Calculated properties

According to r2SCAN, K₂MgH₄ in I4/mmm has a formation energy of -0.4 eV/atom.